compound & space group & system & functional & theoretical electronic band gap [eV] \\
\hline
Y$_{6}$GaSn$_{2}$(10$\bar{1}$0) & P$\bar{6}$2m & 21.3 Å thick film & optB88-vdW & 0.00 \\
GaAlAsSb(010) & Pmc2$_{1}$ & 7.2 Å thick film & HSE & 1.07 \\